Computed values

Q: What does r²SCAN give for monoclinic Ca1 P2 S6 (C2/c) (for T = 300 K)?
A: The lattice thermal conductivity is 1.1 W/(m K), the isotopically pure lattice thermal conductivity is 1.1 W/(m K), the lattice thermal conductivity in 100 nm grains is 0.99 W/(m K), the lattice thermal diffusivity is 0.76 mm²/s, the isochoric heat capacity is 1.48 MJ/(m³ K) and the heat capacity weighted anharmonic linewidth percent of frequency is 3.6.

Task: estimate the r²SCAN result for orthorhombic zirconium aluminum nitride Zr3AlN (Cmcm) (for T = 600 K) (remark: metallic, and in good metals electrons carry most of the heat; by r2SCAN, their part is 23 W/(m K) at 300 K; the lattice part leaves out scattering by electrons, so may be too high).
Answer: lattice thermal conductivity 7.7 W/(m K), isotopically pure lattice thermal conductivity 8.0 W/(m K), lattice thermal conductivity in 100 nm grains 5.3 W/(m K), lattice thermal diffusivity 3.4 mm²/s, isochoric heat capacity 2.28 MJ/(m³ K) and heat capacity weighted anharmonic linewidth percent of frequency 1.1

Task: estimate the r²SCAN result for triclinic barium tungsten nitride Ba2WN3 (P-1) (for T = 600 K).
Answer: lattice thermal conductivity 1.4 W/(m K), isotopically pure lattice thermal conductivity 1.4 W/(m K), lattice thermal conductivity in 100 nm grains 1.2 W/(m K), lattice thermal diffusivity 0.73 mm²/s, isochoric heat capacity 1.98 MJ/(m³ K) and heat capacity weighted anharmonic linewidth percent of frequency 5.1

Q: What does r²SCAN give for cubic nickel gallium chromium sulfide NiGaCr4S8 (F-43m) (for T = 300 K)?
A: The lattice thermal conductivity is 15 W/(m K), the isotopically pure lattice thermal conductivity is 15 W/(m K), the lattice thermal conductivity in 100 nm grains is 7.2 W/(m K), the lattice thermal diffusivity is 7.2 mm²/s, the isochoric heat capacity is 2.10 MJ/(m³ K) and the heat capacity weighted anharmonic linewidth percent of frequency is 0.61.

Task: estimate the r²SCAN result for rhombohedral zinc platinum fluoride ZnPtF6 (R-3) (for T = 300 K).
Answer: lattice thermal conductivity 6.9 W/(m K), isotopically pure lattice thermal conductivity 6.9 W/(m K), lattice thermal conductivity in 100 nm grains 5.2 W/(m K), lattice thermal diffusivity 2.5 mm²/s, isochoric heat capacity 2.77 MJ/(m³ K) and heat capacity weighted anharmonic linewidth percent of frequency 2.7

Q: What does r2SCAN+U give for tetragonal indium tin molybdenum oxide InSnMoO6 (P4_2nm) (for T = 600 K)?
A: The lattice thermal conductivity is 7.6 W/(m K), the isotopically pure lattice thermal conductivity is 7.7 W/(m K), the lattice thermal conductivity in 100 nm grains is 5.5 W/(m K), the lattice thermal diffusivity is 2.4 mm²/s, the isochoric heat capacity is 3.17 MJ/(m³ K) and the heat capacity weighted anharmonic linewidth percent of frequency is 3.3.

Q: What does r²SCAN give for monoclinic yttrium ultraphosphate (YP5O14) (C2/c) (for T = 300 K)?
A: The lattice thermal conductivity is 1.6 W/(m K), the isotopically pure lattice thermal conductivity is 1.6 W/(m K), the lattice thermal conductivity in 100 nm grains is 1.4 W/(m K), the lattice thermal diffusivity is 0.82 mm²/s, the isochoric heat capacity is 1.99 MJ/(m³ K) and the heat capacity weighted anharmonic linewidth percent of frequency is 2.9.

Task: estimate the r2SCAN+U result for monoclinic Ca1 Cr1 O5 P1 (C2/c) (for T = 600 K).
Answer: lattice thermal conductivity (a) 2.1 W/(m K), lattice thermal conductivity (b) 2.3 W/(m K) and lattice thermal conductivity (c) 2.2 W/(m K)

Task: estimate the r²SCAN result for orthorhombic Ca2 N3 P1 (Cmce) (for T = 300 K).
Answer: lattice thermal conductivity (a) 9.1 W/(m K), lattice thermal conductivity (b) 6.2 W/(m K) and lattice thermal conductivity (c) 6.8 W/(m K)

Q: What does r2SCAN+rVV10 give for rhombohedral P2 Se6 Sn1 (R3) (for T = 300 K)?
A: The lattice thermal conductivity (a) is 2.9 W/(m K), the lattice thermal conductivity (b) is 2.9 W/(m K) and the lattice thermal conductivity (c) is 0.80 W/(m K).

Q: What does r2SCAN+rVV10 give for Se2S (C2) (at 600 K)?
A: The lattice thermal conductivity (a) is 0.46 W/(m K), the lattice thermal conductivity (b) is 0.36 W/(m K) and the lattice thermal conductivity (c) is 1.8 W/(m K).

Q: What does r²SCAN give for Ag2CdSiSe2S2 (C2) (at 300 K)?
A: The lattice thermal conductivity (a) is 0.41 W/(m K), the lattice thermal conductivity (b) is 0.45 W/(m K) and the lattice thermal conductivity (c) is 0.51 W/(m K).

Q: What does r²SCAN give for CaZn2N2 (P-3m1) (at 300 K)?
A: The lattice thermal conductivity is 9.7 W/(m K), the isotopically pure lattice thermal conductivity is 10 W/(m K), the lattice thermal conductivity in 100 nm grains is 6.0 W/(m K), the lattice thermal diffusivity is 3.4 mm²/s, the isochoric heat capacity is 2.82 MJ/(m³ K) and the heat capacity weighted anharmonic linewidth percent of frequency is 2.7.

Task: estimate the r2SCAN+rVV10 result for rhombohedral hafnium chloronitride (HfNCl) (R-3m) (for T = 600 K).
Answer: lattice thermal conductivity (a) 8.5 W/(m K), lattice thermal conductivity (b) 8.5 W/(m K) and lattice thermal conductivity (c) 0.78 W/(m K)

Q: What does r²SCAN give for NiCr2S4 (C2/m) (at 300 K)?
A: The lattice thermal conductivity (a) is 4.6 W/(m K), the lattice thermal conductivity (b) is 7.9 W/(m K) and the lattice thermal conductivity (c) is 6.1 W/(m K).

Q: What does r2SCAN+U give for tetragonal As2 Fe1 O8 Sc1 (I-4m2) (for T = 600 K)?
A: The lattice thermal conductivity is 2.2 W/(m K), the isotopically pure lattice thermal conductivity is 2.2 W/(m K), the lattice thermal conductivity in 100 nm grains is 2.0 W/(m K), the lattice thermal diffusivity is 0.65 mm²/s, the isochoric heat capacity is 3.35 MJ/(m³ K) and the heat capacity weighted anharmonic linewidth percent of frequency is 7.6.

Task: estimate the r2SCAN+rVV10 result for La2Te4SeS (Amm2) (at 300 K) (remark: metallic, and in good metals electrons carry most of the heat; the lattice part leaves out scattering by electrons, so may be too high).
Answer: lattice thermal conductivity 3.3 W/(m K), isotopically pure lattice thermal conductivity 3.4 W/(m K), lattice thermal conductivity in 100 nm grains 2.8 W/(m K), lattice thermal diffusivity 2.4 mm²/s, isochoric heat capacity 1.38 MJ/(m³ K) and heat capacity weighted anharmonic linewidth percent of frequency 1.6

Q: What does r²SCAN give for monoclinic lanthanum monosilicate (La2SiO5) (C2/c) (for T = 300 K)?
A: The lattice thermal conductivity (a) is 1.9 W/(m K), the lattice thermal conductivity (b) is 1.2 W/(m K) and the lattice thermal conductivity (c) is 1.7 W/(m K).

Q: What does r²SCAN give for tetragonal gadolinium molybdenum oxide Gd2MoO6 (I4_1/acd) (for T = 600 K)?
A: The lattice thermal conductivity (a) is 2.1 W/(m K), the lattice thermal conductivity (b) is 2.1 W/(m K) and the lattice thermal conductivity (c) is 1.2 W/(m K).

Task: estimate the r²SCAN result for tetragonal ordered Mg0.75Cd0.125Zn0.125O (P4/mmm) (for T = 600 K).
Answer: lattice thermal conductivity 5.5 W/(m K), isotopically pure lattice thermal conductivity 5.6 W/(m K), lattice thermal conductivity in 100 nm grains 3.8 W/(m K), lattice thermal diffusivity 1.4 mm²/s, isochoric heat capacity 3.89 MJ/(m³ K) and heat capacity weighted anharmonic linewidth percent of frequency 5.7

Q: What does r²SCAN give for monoclinic indium gallium nitride InGa2N3 (Cc) (for T = 300 K)?
A: The lattice thermal conductivity is 65 W/(m K), the isotopically pure lattice thermal conductivity is 69 W/(m K), the lattice thermal conductivity in 100 nm grains is 22 W/(m K), the lattice thermal diffusivity is 27 mm²/s, the isochoric heat capacity is 2.40 MJ/(m³ K) and the heat capacity weighted anharmonic linewidth percent of frequency is 0.24.

Q: What does r2SCAN+rVV10 give for SrCa3Se4 (P4/mmm) (at 300 K)?
A: The lattice thermal conductivity (a) is 12 W/(m K), the lattice thermal conductivity (b) is 12 W/(m K) and the lattice thermal conductivity (c) is 8.0 W/(m K).

Q: What does r²SCAN give for monoclinic praseodymium holmium sulfide PrHo3S6 (P2_1/m) (for T = 600 K)?
A: The lattice thermal conductivity (a) is 1.4 W/(m K), the lattice thermal conductivity (b) is 2.2 W/(m K) and the lattice thermal conductivity (c) is 1.8 W/(m K).

Q: What does r2SCAN+rVV10 give for orthorhombic cesium platinum selenide Cs2Pt3Se4 (Fmmm) (for T = 300 K)?
A: The lattice thermal conductivity is 2.0 W/(m K), the isotopically pure lattice thermal conductivity is 2.0 W/(m K), the lattice thermal conductivity in 100 nm grains is 1.6 W/(m K), the lattice thermal diffusivity is 1.4 mm²/s, the isochoric heat capacity is 1.40 MJ/(m³ K) and the heat capacity weighted anharmonic linewidth percent of frequency is 1.1.